Simulation summary

Task: estimate the r²SCAN result for Sc3Ag2Ga (space group No. 123).
Answer: field gradient Vzz (Ag) 1.23 ×10²¹ V/m², field gradient's asymmetry (Ag) 0.00, field gradient Vzz (Ga) -2.64 ×10²¹ V/m², field gradient's asymmetry (Ga) 0.00, quadrupole coupling size (Ga) 10.9 MHz and highest NQR line (Ga) 5.46 MHz

Task: estimate the r²SCAN result for SrMg2Ag3 (space group No. 63).
Answer: width of hyperbolic range 0.00 eV and mean interband ε2 from 800 to 2500 nm 43

Q: What does r2SCAN+rVV10 give for Na3LiNp2Se6 (space group No. 12)?
A: The electrons per atom (filled shells, Np 6d) is 2.3, the electrons per atom (filled shells, Np 5f) is 3.9, the band centre from the valence band top (filled shells, Np 5f) is -0.70 eV, the electrons per atom (filled shells, Se 4p) is 4.7 and the band centre from the valence band top (filled shells, Se 4p) is -1.65 eV.

Q: What does r²SCAN give for NiPtCu (space group No. 107)?
A: The mean interband ε2 from 800 to 2500 nm is 45.

Q: What does r²SCAN give for La3Ag2In (space group P4/mmm)?
A: The calculated band gap is 0.0 eV.

Task: estimate the r²SCAN result for Ru2TiAl (space group No. 123).
Answer: interband ε2 (0.5 eV) 31, interband ε2 (0.75 eV) 17, interband ε2 (1 eV) 12, interband ε2 (1.25 eV) 9.0, interband ε2 (1.5 eV) 6.8 and interband ε2 (2 eV) 16

Task: estimate the r²SCAN result for La4Ag3Zn2 (space group P-3m1).
Answer: bulk modulus 55 GPa

Q: What does r²SCAN give for LaNi2GeP (space group No. 129)?
A: The interband ε2 (3 eV) is 11 and the interband ε2 (5 eV) is 9.3.

Task: estimate the r²SCAN result for CaEu2UO6 (space group P21/c).
Answer: net moment 1.4 μB per atom

Task: estimate the r2SCAN+U result for Sr2AlWO6 (space group No. 139).
Answer: shear modulus 91.4 GPa, Young's modulus 236 GPa, Poisson ratio 0.29, density 6.84 g/cm³, hydrostatic bulk modulus 187 GPa and universal anisotropy index 0.11

Task: estimate the r²SCAN result for Rh6Sn4B (space group P63/mmc).
Answer: electrons per atom (filled shells, B 2p) 2.3 and band centre from the Fermi level (filled shells, B 2p) -5.14 eV

Task: estimate the r²SCAN result for BaZnInSn2 (space group No. 119).
Answer: mean Bader basin volume (Ba) 29.9 Å³, mean Bader basin volume (Zn) 22.3 Å³, mean Bader basin volume (In) 27.5 Å³ and mean Bader basin volume (Sn) 33.0 Å³

Task: estimate the r2SCAN+rVV10 result for Cs4InSbCl12 (space group No. 123).
Answer: quadrupole coupling size (In) 23.2 MHz, highest NQR line (In) 3.87 MHz, field gradient Vzz (Sb) -1.09 ×10²¹ V/m², field gradient's asymmetry (Sb) 0.00, quadrupole coupling size (Sb) 14.4 MHz and highest NQR line (Sb) 4.31 MHz

Q: What does r²SCAN give for Zr2TiNi2Pd2As4 (space group No. 6)?
A: The states at the Fermi level per eV per atom of its element (Zr 4d) is 0.37, the states at the Fermi level per eV per atom of its element (Ti 3d) is 0.52, the states at the Fermi level per eV per atom of its element (Ni 3d) is 0.20, the states at the Fermi level per eV per atom of its element (Pd 4d) is 0.089, the states at the Fermi level per eV per atom of its element (As 4s) is 0.006 and the states at the Fermi level per eV per atom of its element (As 4p) is 0.069.

Task: estimate the r2SCAN+rVV10 result for C11H9N3O2S (space group P21).
Answer: elastic constant (C44) 7.6 GPa, elastic constant (C55) 6.6 GPa, elastic constant (C66) 14.1 GPa, elastic constant (C15) -2.6 GPa, elastic constant (C25) 3.0 GPa and elastic constant (C35) -3.3 GPa

Task: estimate the r²SCAN result for SrTcMnP2 (space group No. 119).
Answer: energy of formation -0.9 eV per atom